Computed values

Cu3Au(111)/zabuyelite-structured Li2CO3(001)
functional: r2SCAN+rVV10 with HSE06 band edges
electron Schottky barrier: 4.07 eV

WTe2(001) (Pmn21)/Ca2SnO4(010) (Pbam) stack
functional: r2SCAN+rVV10 with HSE06 band edges
remark: this method failed a lab check: a barrier's change between two metals on one substrate
electron Schottky barrier: 1.95 eV
hole Schottky barrier: 2.53 eV

InP(100)/Pt interface
functional: r2SCAN with HSE06 band edges
remark: this method failed a lab check: a barrier's change between two contacts on one III–V crystal; this method failed a lab check: a barrier's change between two nitrides or other such compounds on Si or Ge
electron Schottky barrier: 0.435 eV
hole Schottky barrier: 0.901 eV
experiment: Pt on InP: Schottky barrier for electrons 0.52 eV ((110) face, 300 K, n-type, chemically etched surface, I-V), Schottky barrier for holes 0.91 eV (p-type, in hydrogen atmosphere)

Cu(100) (Fm-3m)/BiVO4(010) (C2/c) stack
functional: r2SCAN+rVV10 with HSE06 band edges
remark: this method failed a lab check: a barrier's change between two metals on one substrate
electron Schottky barrier: 0.310 eV
hole Schottky barrier: 2.83 eV